1. NiAs-type titanium(II) sulfide, temp. 300 K: DFT-r2SCAN heat-carrier mean free path (median) 38 nm, median phonon group velocity (heat-carrying modes) 4.1 km s⁻¹, median phonon lifetime (heat-carrying modes) 9.0 ps